amorphous HfO2 with 6.7 OH per 100 Å², then with 6.7 OH per 100 Å² replaced by F, recoil ejection of HfF from the surface, Hf at z_top − 3.49 Å (z_top = highest atom), HfF kicked as one unit along the outward normal with its shared ligands, bonded to the surface via 4 Hf-O, 2 Hf-F and 1 F-Hf, A = 1.19 nm², T = 0 K, 25.7 eV recoil, single trajectory, fragment = kicked atoms + ligands that went with them − any that came off by r²SCAN molecular dynamics (remark: a learned potential made the glass) -> kinetic energy of the departing fragment along the normal (at 237.01 fs) 3.17 eV, kinetic energy of the departing fragment along the normal (at 269.33 fs) 2.16 eV, kinetic energy of the departing fragment along the normal (at 302.95 fs) 1.84 eV